First-principles data

DD-PBE0 on HSE06 geometries run on wurtzite AlN in P63mc, Sc on Al's site next to a vacancy of N, charge -2, spin 1/2, about C1 symmetry, nucleus: Al with 4 N at 1.86 to 1.90 Å, 5.27 Å from the atom with the most spin finished: quadrupole coupling eQVzz/h of ²⁷Al = -2.76 MHz, net spin on the atom (in its Voronoi cell) = 0.010 electrons
r²SCAN on HSE06 geometries run on alpha-aluminium oxide in #167, Mg on the Al site next to Hf on the Al site (Mg_Al–Hf_Al), charge -1, spin 1/2, about C3 symmetry, nucleus: Al with 6 O at 1.82 to 2.00 Å, 2.9 Å from the atom with the most spin, mean of 3 alike finished: quadrupole coupling eQVzz/h of ²⁷Al = 3.89 MHz, net spin on the atom (in its Voronoi cell) = 0.003 electrons
DD-PBE0 on HSE06 geometries run on monoclinic hafnium dioxide, Al on the Hf site next to Al on the Hf site (Al_Hf–Al_Hf), charge -1, spin 1/2, about C1 symmetry, nucleus: Al with 6 O at 1.87 to 2.03 Å, part of the defect, 1.92 Å from the atom with the most spin (remark: this charge is never the stable one) finished: quadrupole coupling eQVzz/h of ²⁷Al = 3.55 MHz, net spin on the atom (in its Voronoi cell) = -0.007 electrons
r²SCAN on HSE06 geometries run on wurtzite GaN in P63mc, Al on Ga's site next to Be on Ga's site, charge 0, spin 1/2, about Cs symmetry, nucleus: Al with 4 N at 1.88 to 1.90 Å, part of the defect, 1.89 Å from the atom with the most spin finished: quadrupole coupling eQVzz/h of ²⁷Al = 4.17 MHz, net spin on the atom (in its Voronoi cell) = -0.003 electrons
DD-PBE0 on HSE06 geometries run on hexagonal lanthanum(III) oxide in #164, H at an interstitial site next to Al on the La site (H_i–Al_La), charge 0, spin 1/2, about C1 symmetry, nucleus: Al with 4 O at 1.79 to 1.80 Å, part of the defect, 4.08 Å from the atom with the most spin (remark: this charge is never the stable one; the cell is far too small for this state) finished: quadrupole coupling eQVzz/h of ²⁷Al = 7.08 MHz, net spin on the atom (in its Voronoi cell) = 0.003 electrons